Computed values

HSE06-D3(BJ)//r2SCAN+rVV10 with a CCSD(T) cluster correction predicts that the etch step (*Si)3Si(OCH3) + H2O(g) → (*Si)2Si(OCH3)(OH) + *SiH (H2O breaking the Si-Si back bond) on Si(111):H (1 H per top Si) (A_cell = 1.15 nm²) (remark: not checked against measurements) has an adsorption energy ΔE_ads of the unreacted species (more negative = more strongly bound) of -0.24 eV and an E(product) − E(separated reactants) of 0.00 eV.
r2SCAN+rVV10//rev-vdW-DF2 predicts that cyclo[CCCH2CH2CHCHCH2CH2](ads) + O(ads) → cyclo[CCCH2CH2CCHCH2CH2](ads) + OH(ads) on Ir(100) (remark: the same calculation in rev-vdW-DF2 missed its lab check) has an activation energy relative to the separately adsorbed reactants of 1.08 eV.
optB88-vdW//rev-vdW-DF2 predicts that SiH3 adsorbed on Si-terminated C54-TiSi2(111) precovered with 5.9 I per nm² (1.36 nm² cell) (remark: the same calculation in rev-vdW-DF2 missed its lab check on clean surfaces; the surface itself rearranges; the layer has a lower arrangement that the search missed) has an E_form using SiH4 gas and H2 gas as references of -0.25 eV and a change in adsorption energy relative to the clean surface (positive = weaker binding) of 0.09 eV.
HSE06+D3(BJ) predicts that a W vacancy near the interface of amorphous HfO2 on monolayer WS2 (3.1 Å inside the 1L-WS2 from interface 2, site with 6 bonds to S) (remark: one site in one model; this method missed its lab check) has an isotropic HFCC (33S) of the atom with the largest spin population, charge state +3 of 22.2 MHz.